Computed values

Within transition-state theory on r²SCAN+rVV10 (no better than guessing on published processes), the initial uptake of MoCl5 after the inhibitor 1-hexene (100 Pa; a layer with a one-molecule gap in each cell wherever it stays) on bare W(110) versus amorphous Si3N4 with 4.3 NH2 and 4.3 NH per nm² (precursor at 10 Pa) (remark: this method missed its lab check on sticking probabilities; first steps on ideal surfaces, not a film's selectivity; one patch of a glass that a learned potential made; the limits are for a further step that takes 1 s or no time; the slab has a lower form; this approach missed its lab check on selectivity; uptake on Si3N4 may be too high; uptake on W(110) is rough) is found to have a minimum log10 ratio of the uptake rate on W(110) to that on Si3N4 at 550 °C of -1.1 and an upper estimate of log10 of the uptake rate on W(110) relative to Si3N4 at 550 °C of 0.5.